compound & case & functional & remark & average bond length around Sb [Å] & shortest nearest-neighbour bond length at the antimony atom [Å] & longest Sb nearest-neighbor bond length [Å] & distance of Sb from the ideal lattice position [Å] & mean undoped-host bond length at the substitution site [Å] & mean Δa/a$_{0}$ (free cell) [%] \\
\hline
hexagonal SiC (4H, P6₃mc) containing 3.8×10²⁰ Sb atoms/cm³ in place of 0.781% of the C atoms & dopants neutral and periodically arranged, hexagonal-site dopant beside 4 Si, cell fixed at undoped r2SCAN, Wyckoff site symmetry 3m & r2SCAN & not checked against measurements; another form is close in energy, and other methods may prefer it & 2.313 & 2.310 & 2.323 & 0.00 & 1.886 & 0.290 \\
rhombohedral InGaZnO$_{4}$ (R3m) with Sb substituting for 25% of the Ga (3.1×10²¹ dopants per cm³) & layered crystal, Ga and Zn never sharing a layer, neutral dopant supercell, cell not relaxed after doping (undoped r2SCAN lattice), m site & r2SCAN & not checked against measurements & 2.215 & 1.911 & 3.019 & 0.49 & 1.932 & 0.794 \\